Simulation summary

## ZrVGe (space group P4/nmm), (001) surface plane
DFT-r2SCAN results
Ead (intact CH₄, r2SCAN): -0.20 eV

## KCoB₃O₆ (space group C222₁)
DFT-HSE06 results
computed smallest direct gap: 4.77 eV

## Mg₃Pd₄Sb (space group Im3̄m)
OFR2 results
volume: 16.0 Å³/atom

## CsMg₄B₃N₆ (space group Immm)
DFT-HSE06 results
computed smallest direct gap: 2.27 eV

## Sc₂Zr₇O₂N₈ (space group R3̄m), (0001) surface plane
DFT-r2SCAN results
surface formation energy: 0.27 J/m2

## Al₃BC₃ (space group Imm2)
DFT-r2SCAN results
ρ: 2.97 g/cm³
signed distance to the hull of all other phases (positive above): 216 meV atom⁻¹
cohesive energy (E_coh): 5.69 eV atom⁻¹
observed: Al3BC3 (phase not stated): density = 2.58 g/cm³ (ceramic)

## TaRuAs (space group F4̄3m)
DFT-r2SCAN results
volume: 17.4 Å³/atom

## AlTiVO₄ (space group Imma)
DFT-r2SCAN results
net spin moment: 0.00 Bohr magnetons per atom